## ordered Ta0.25Nb0.75W (Pmmm)
rMS-RPBEl results
density of states within about 0.4 eV of the Fermi level: 0.729 states/eV per atom

## LaCo2 (P6/mmm), (11-20) surface, 5.8 Å film
HISS results
remark: doubtful: the cells may be in different spin or electronic states, so their differences needn't come from the stated change
density of states within about 0.2 eV of the Fermi level: 0.390 states/eV per atom
spin polarisation near the Fermi level: 7.25 %
largest spin moment on one atom: 1.913 μB

## Co2PdNi5 (R3m), (11-20) surface, 3.8 Å film
r2SCAN meta-GGA results
surface energy: 2.2 J/m2

## dibarium silicide (Pnma), (001) slab, thickness t = 14.9 Å
r2SCAN meta-GGA results
electron affinity: 1.8 eV